## a-In–Ga–Zn–O with cation ratio In:Ga:Zn = 3:1:1, In atom (bonded to 5 O; 3.25 Å from the defect) at interstitial H (charge -1; as H on metal; nearest metals In at 1.8 Å, Ga at 1.9 Å, In at 2.8 Å, In at 3.0 Å and In at 3.2 Å)
LAK on r2SCAN geometries results
remark: such values missed their lab check, which had only other elements; a learned potential made the glass; usually not the lowest form at this charge
indium-115 quadrupolar coupling C_Q: 131 MHz

## the reaction RuCl(CO)2* → Ru(CO)2* + Cl* on Ru(0001)
harmonic transition-state theory on RPBE//rev-vdW-DF2 results
log10 of the rate constant of the forward reaction in s⁻¹ at 200 °C: 11.6
log10 of the rate constant of the forward reaction in s⁻¹ at 300 °C: 11.8
log10 of the rate constant of the forward reaction in s⁻¹ at 400 °C: 11.9
common logarithm of the rate constant of the back reaction in s⁻¹ per site, at 300 °C and unit coverages: 11.4

## Ge, substitutional S dopant, N↑ − N↓ equivalent to 0 μB at q = +2 and 1 μB at q = +1
HISS results
remark: such values missed their lab check
vertical transition energy for radiative electron capture, initial charge state +2: 0.54 eV
vertical photoionisation energy for electron release from charge state +1: 0.59 eV
vertical transition energy for radiative hole capture, initial charge state +1: 0.47 eV
Franck-Condon photoionization energy for hole release from charge +2: 0.53 eV

## an adlayer of NH on Si-terminated IrSi(011) (axes b < a < c), 1.57 nm² cell
RPBE//rev-vdW-DF2 results
remark: not checked against measurements; the surface itself rearranges; lies above a mixture of thinner and denser layers in rev-vdW-DF2
ΔE_f per adsorbate at 12.7 nm^-2 vs. NH3(g) and H2(g), mean: 0.90 eV
ΔE_f per adsorbate at 14.0 nm^-2 vs. NH3(g) and H2(g), mean: 1.04 eV
ΔE_f per adsorbate at 14.6 nm^-2 vs. NH3(g) and H2(g), mean: 1.12 eV

## As2Se3 (C2/m), F substituting for Se, Wyckoff position 4i, 3-fold coordinated by As, average bond length 2.64 Å
r2SCAN+rVV10 with HSE06 band edges results
remark: this method missed its lab check
ε(1+/1-) − E_v: 0.60 eV
E_c − ε(1+/1-): 0.46 eV

## bare wurtzite ZnO(10-10), ordered monolayer of the phosphonic acid C18H39O3P (R-PO(OH)2 → RPO3H* + H*, R = octadecyl, H* on a surface anion)
rev-vdW-DF2 results
remark: this kind of calculation missed its lab check; at one density or more, a proton has passed between the heads, so the equation gives their average form; at one density or more, protons moved, so the layer isn't quite the equation's product
most favourable monolayer density in terms of energy per molecule (of 2.39, 2.98 and 3.98): 2.39 molecules/nm²

## low-density amorphous InGaZnO4 (5.24 g/cm³), In atom (bonded to 5 O; 2.31 Å from the defect) at an O vacancy holding one H (charge -1; as H on metal; the missing O was bonded to 1 In, 1 Ga and 1 Zn; nearest metals Ga at 1.8 Å, Zn at 2.1 Å, In at 2.3 Å, Zn at 2.9 Å and Zn at 3.2 Å)
r2SCAN results
remark: not checked against measurements; a learned potential made the glass; it may ionize in a larger cell; metals trap two of the electrons, and in HSE06 such forms are almost never as stable as charge +1; without the cell's charged background, about 0.2 eV higher per unit of positive charge; with the core hole its sign may differ
initial-state In 1s core-level binding energy shift relative to the In average in the defect-free film: -0.21 eV
initial-state In 1s core-level binding energy shift relative to the same atom in the defect-free structure: -0.07 eV

## 3C-SiC, Nb substituting for Si
r2SCAN with HSE06 band edges results
remark: a further charge may be stable
upper limit of the stable charge-state range: 1 e
lowest stable charge state: 0.00 e

## amorphous SiO2 with 4.1 OH per nm², reaction O-H* + SnCl4 → O-SnCl3* + HCl, 1.45 nm² cell, gas at 10 Pa
transition-state theory on r2SCAN+rVV10 results
remark: this method missed its lab check on sticking probabilities; a lower path may exist; one patch of a glass that a learned potential made; the slab has a lower form
log10(r_net / s⁻¹) per site at 150 °C, competing reactions neglected: -0.2
log10(r_net / s⁻¹) per site at 250 °C, competing reactions neglected: -0.1
log10(r_net / s⁻¹) per site at 350 °C, competing reactions neglected: -0.2
log10(r_net / s⁻¹) per site at 450 °C, competing reactions neglected: -0.2

## Co(tmeda)Cl2 adsorbed on Co/Si-terminated CoSi(100) precovered with 16.6 Si per nm², 1.56 nm² cell, tmeda: tetramethylethylenediamine
rev-vdW-DF2 results
remark: the surface itself rearranges; the layer rearranges into a lower form than its reference; an adsorbed state may be short-lived
minimum adsorbate–surface Co–Si distance: 2.18 Å
longest intra-adsorbate Co-N bond length: 2.23 Å
longest intra-adsorbate C-N bond length: 1.49 Å
adsorbate C–C bond length: 1.52 Å
longest intra-adsorbate Co-Cl bond length: 2.27 Å

## AlAs (F-43m), As_Al at the (110) APB, after a lateral shift from the ideal structure, charge state 0
PBEsol on r2SCAN geometries results
remark: not checked against measurements; the reference site may not be converged
ΔE_seg (site adjacent to the fault plane, nearest position, negative = segregation favored): -0.737 eV

## clean tungsten (110) surface, reaction Hf(NMe2)4 → C8H23HfN4* + H* (by C-H scission; Hf(NMe2)4 = tetrakis(dimethylamido)hafnium) at a full inhibitor layer of benzenethiol (bound by PhSH → C6H5* + S* + ½ H2; 2.0 per nm²), less one molecule per cell,, 1.48 nm² of surface per supercell
r2SCAN+rVV10 results
remark: not checked against measurements
E_TS − E(separated reactants): -1.23 eV
activation barrier from the adsorbed state: 0.49 eV
transition-state energy difference between the inhibited and uninhibited surfaces (inhibited − uninhibited, each at its best site): 2.39 eV
reaction energy before product desorption, relative to the separated reactants: -2.33 eV

## C_S adjacent to V_S in the same S plane, free-standing 2H-WS2 single layer
r2SCAN+rVV10 results
stable charge state at midgap Fermi level: 0.00 e

## hydrogenated amorphous carbon with 36 atomic percent hydrogen (simulated as C96H54), one triplet O2 molecule, bottleneck in one amorphous cell, ringed by 26 C atoms, centred 1.43 Å from the closest atom of the unperturbed matrix, shortest contact d(O–H) = 1.70 Å
PBE0-D3(BJ) on r2SCAN+rVV10 geometries results
remark: not checked against measurements; the glass is a bond-switching model; the search can miss sites where the gas takes an electron or reacts; another electronic state may be lower
migration energy E_m (deepest site to the peak of the lowest-barrier path across the glass): 2.07 eV

## α-Al2O3 (R-3c), Te substituting for O, charge 0, atom: O with 4 Al at 1.74 to 2.07 Å, 3.9 Å from the defect
PBEsol ΔSCF on r2SCAN geometries results
remark: such values missed their lab check
O 1s XPS chemical shift relative to the defect-free host: 0.52 eV

## 8-formula-unit perovskite SrTiO3 cell containing 1 Al and 1 Ta in place of Ti atoms, Pm-symmetry configuration, lowest in energy of those found, stress σ = 0
PBEsol results
remark: not checked against measurements
frequency of the lowest optical mode at Γ in the 40-atom cell without LO-TO splitting: 51 cm-1
highest optic-mode wavenumber at the Brillouin-zone centre (cell of 40 atoms, LO–TO splitting omitted): 855 cm-1